First-principles data

a mean-field microkinetic model on RPBE//rev-vdW-DF2 (worse than guessing on published processes) run on thermal ALD of CoSi on Co/Si-terminated CoSi(100) using Co2(CO)8 and then SiH3CH3, doses: 10 Pa for 2 s then 100 Pa for 10 s, with 5 s purges (remark: this model missed its lab check; growth from the precursor alone may be false; the model has no sink for the precursor's carbon, so any that stays limits growth; saturation is unsure, as dense layers rebuild the surface; unlimited, CVD-like growth from an endless supply of gas, off the film's composition, with solid C favoured) finished: net growth per cycle (GPC) of Co at 100 °C = 29 atoms/nm², net growth per cycle (GPC) of Si at 100 °C = 57 atoms/nm², net growth per cycle (GPC) of Co at 200 °C = 1000 atoms/nm², net growth per cycle (GPC) of Si at 200 °C = 2000 atoms/nm², net growth per cycle (GPC) of Co at 400 °C = 160000 atoms/nm², net growth per cycle (GPC) of Si at 400 °C = 240000 atoms/nm²
a mean-field microkinetic model on r2SCAN+rVV10//rev-vdW-DF2 (worse than guessing on published processes) run on thermally activated atomic layer deposition of CoSi2 on the Si termination of CoSi2(111) by alternating exposure to Co(N,N,N',N'-tetramethylethylenediamine)Cl2 and then SiH3CH3, doses: 10 Pa for 2 s then 100 Pa for 10 s, with 5 s purges, tmeda: tetramethylethylenediamine (remark: this model missed its lab check; growth from the precursor alone may be false; the precursor already loosens a ligand as it lands; the model has no sink for the precursor's carbon, so any that stays limits growth; some by-products' volatility is assumed; saturation is unsure, as dense layers rebuild the surface; self-limited growth; the amount may depend on the film's assumed reach) finished: net growth per cycle (GPC) of Co at 400 °C = 6.3 atoms/nm², net growth per cycle (GPC) of Si at 400 °C = 13 atoms/nm²